Calculated properties

At the optPBE-vdW level, Ru2Co3Ni in Pm (remark: doubtful: it includes the strain energy of another functional's geometry) shows a formation energy of 0.1 eV per atom.

At the SCAN level, Ge12Pb3Sn in No. 6 (remark: doubtful: it includes the strain energy of another functional's geometry) shows a formation energy of 0.1 eV per atom.

According to DFT-HSE06, ScZrNO2 in I212121 (remark: doubtful: two programs disagree under PBEsol) has a formation energy of -2.8 eV per atom.

According to DFT-r2SCAN, Mn2Ni3Pt2V3 in No. 123 (remark: doubtful) has a formation energy of -0.3 eV per atom.

At the DFT-r2SCAN level, AlNaSSe in No. 160 shows a formation energy of -1.3 eV per atom.

According to DFT-PBEsol, Ag3C6LiNa2 in No. 155 has a formation energy of 0.5 eV per atom.

According to DFT-r2SCAN, Br6InPbSc in No. 149 has a formation energy of -1.5 eV per atom.

According to PET-MAD-S 1.6 (machine-learned potential), TaHfW2 in Fm-3m has a formation energy of 0.0 eV per atom.

According to DFT-PBEsol, FeNbSb in No. 186 has a formation energy of -0.2 eV per atom.

According to DFT (LDA), Br6CdGe2 in No. 12 has a formation energy of -0.9 eV per atom.

At the DFT-HSE06 level, AsCdSb in No. 156 shows a formation energy of 0.1 eV per atom.

At the r2SCAN+rVV10 level, Mo3Se2Te6Ti in No. 156 shows a formation energy of -0.5 eV per atom.

According to DFT-r2SCAN, Al5Cu2Ru in No. 187 (remark: doubtful: it includes the strain energy of another functional's geometry) has a formation energy of 0.1 eV per atom.

At the DFT-HSE06 level, Al2GaLaZn in No. 107 (remark: doubtful: it includes the strain energy of another functional's geometry) shows a formation energy of -0.6 eV per atom.

At the DFT-PBEsol level, AgAu2Ge2Ni3 in No. 38 shows a formation energy of 0.0 eV per atom.

According to DFT-r2SCAN, Ir3CuAl6 in P3m1 has a formation energy of -0.8 eV per atom.